Simulation summary

CaZr5C3 in P-3m1, trigonal by r²SCAN (remark: the magnetic order is undecided) => magnetic moment 0.0 μ_B/atom
Ti4Mn6AlGe in P-3m1, trigonal by PBEsol => magnetic moment 0.0 μ_B/atom
TiGeRuO6 in Pc, monoclinic by r²SCAN => magnetic moment 0.0 μ_B/atom
Co5SiP2 in I-4m2, tetragonal by r2SCAN+rVV10 => magnetic moment 0.0 μ_B/atom